compound  space group  functional  result
monoclinic La₂Ir₂Al₂Ga  C2/m  r²SCAN  mean distance from Al to its 6 nearest neighbours 2.692 Å; mean distance from Ga to its 6 nearest neighbours 2.673 Å
monoclinic Cu₄Al₃GaO₈  C2/m  r²SCAN  mean distance from Al to its 6 nearest neighbours 1.912 Å; mean distance from Ga to its 6 nearest neighbours 1.968 Å
orthorhombic AlIn₃SbTe₃  Immm  r²SCAN  mean distance from Al to its 6 nearest neighbours 2.997 Å
orthorhombic CdAlInO₄  Imma  HSE  mean distance from Al to its 6 nearest neighbours 1.960 Å
Y2Al3S6  C2  r²SCAN  mean distance from Al to its 6 nearest neighbours 2.574 Å; mean distance from Y to its 6 nearest neighbours 2.778 Å
triclinic Y₄Al₃GaO₁₂  P1̄  HSE  mean distance from Al to its 6 nearest neighbours 1.916 Å